Computed values

Cs2AgAuO2 [Fmmm, #69]; PBE+D3(BJ); CsAuO–CsAgO mixing energy (I4/mmm endmembers as reference): -8.033 meV atom⁻¹